bare Ir(111), band of the umbrella of CH3 bonded to Si (2 modes per cell) at the reacting site after the step SiMe3* → SiMe2* + Me* (earlier: SiMe3(NMe2) dissociates at its bond to NMe2), 1.0 nm² cell by DFT-PBEsol (remark: such values missed their lab check in r2SCAN+rVV10; the product may have lower forms) -> harmonic wavenumber (intensity-weighted mean) 1184 cm-1
second transition state of Ga-P bond breaking during aqueous etching of GaP with HCl (modeled by the GaCl2(H2O)-PH2 cluster), 3 further explicit waters, etchant at 1 mol/L, its parts already together, a path on which the metal first binds the new group; at this point: Ga-Cl forms by B3LYP-D4/C-PCM (remark: the vibrations don't confirm a saddle) -> magnitude of the imaginary frequency 25 cm-1
amorphous Ta2O5 bearing 4.7 OH groups per square nanometer, O atom (in C3H7AlO; bonded to C and Al) of the adsorbed product of the step O-H* + O-AlMe(OiPr)* → (O)2Al(OiPr)* + CH4 (earlier: AlMe2(OiPr) monomer binds at O-H and loses Me as CH4), adsorbed at an areal density of 0.79/nm² by r2SCAN ΔSCF on r2SCAN+rVV10 geometries (remark: not checked against measurements; one small patch, and a learned potential made the glass; the surface is metastable, as it has a lower form; the product may have lower forms) -> core-level O 1s binding-energy shift (relative to O bonded to C and Al in gaseous AlMe2(OiPr)) -0.70 eV, initial-state part of the O 1s shift (relative to O bonded to C and Al in gaseous AlMe2(OiPr)) 0.10 eV, final-state (screening) part of the O 1s shift (relative to O bonded to C and Al in gaseous AlMe2(OiPr)) -0.80 eV
Pca2_1 ZrO2 (001) slab in vacuum (6 cation layers), P ∥ c, 1×2 supercell of area 53 Å², 2 OH⁻/H⁺ adsorbate pairs on the +/− polar faces, 2 La on Zr sites plus 1 V_O, dopants in the first cation layer at the + face by PBEsol on r2SCAN+rVV10 geometries (remark: the same calculation in r2SCAN+rVV10 missed its lab check; the doped film is only metastable with the dopants in the middle; includes a rearrangement of a face with the dopants in the middle) -> segregation energy from the film's middle (negative if favorable) -0.675 eV per La